First-principles data

At the HSEsol level, LaRh2Pt3 (Cmmm, no. 65) shows a volume of 17.5 Å³ per atom.
At the PBEsol level, CsLiZnSe2 (I-4m2, no. 119) shows a volume of 24.8 Å³ per atom.
At the AM05 level, CaAgCuSi2 (I-4m2, no. 119) (under 3 GPa) shows a volume of 16.6 Å³ per atom.
According to r2SCAN+SOC, Pb2Sn2SeTe3 (R3m) (-1% biaxial strain in the (0001) plane) has a volume of 32.4 Å³ per atom.